Relaxed structures from a DFT study of cleavage through a sheet of Ag on Rh sites in the (111) plane of Rh (Fm-3m); 4.0 Ag per nm² or 1 per 4 primitive cells of the plane, neutral cell, cut between atomic planes 2.19 Å apart

They can include metastable forms, forms that only their symmetry keeps from distorting, and reference structures, such as a clean host or a free molecule. Many lattices were held, and may come from another functional. Learned potentials proposed many of the starting structures, and made any amorphous part.

A slab (1 Ag and 27 Rh atoms), relaxed in r2SCAN with the first 4 atoms held:
28
Lattice="5.3743 0 0 2.6871 4.6543 0 0 0 25.7" pbc="T T F"
Rh 1.344 0.775 12.832
Rh 4.031 0.775 12.832
Rh 2.687 3.103 12.832
Rh 5.374 3.103 12.832
Rh 1.344 0.775 6.291
Rh 4.031 0.777 6.296
Rh 2.689 3.102 6.296
Rh 5.373 3.102 6.296
Rh 2.688 1.551 8.442
Rh 5.374 1.551 8.442
Rh 4.031 3.878 8.442
Rh 6.718 3.878 8.44
Rh 0.001 0 10.616
Rh 2.687 0 10.616
Rh 1.344 2.326 10.616
Rh 4.031 2.327 10.624
Rh 2.686 1.55 15.045
Rh 5.376 1.55 15.045
Rh 4.031 3.88 15.045
Rh 6.718 3.878 15.014
Rh 0.004 0.002 17.214
Rh 2.684 0.002 17.214
Rh 1.344 2.323 17.214
Rh 4.031 2.327 17.217
Rh 4.031 0.774 19.357
Rh 2.686 3.103 19.357
Rh 5.375 3.103 19.357
Ag 1.344 0.775 19.761

A periodic cell of the crystal with a sheet of the guest (AgRh27), relaxed in r2SCAN:
{"group": "R-3m", "cell": {"a": 5.374, "c": 46.326}, "sites": [["Ag", "3a", 0, 0, 0], ["Rh", "6c", 0, 0, 0.1429], ["Rh", "6c", 0, 0, 0.2861], ["Rh", "6c", 0, 0, 0.4291], ["Rh", "9e", 0, 0.5, 0], ["Rh", "18h", 0.0001, 0.5001, 0.1429], ["Rh", "18h", 0.0003, 0.5002, 0.4288], ["Rh", "18h", 0.0043, 0.5022, 0.2848]]}
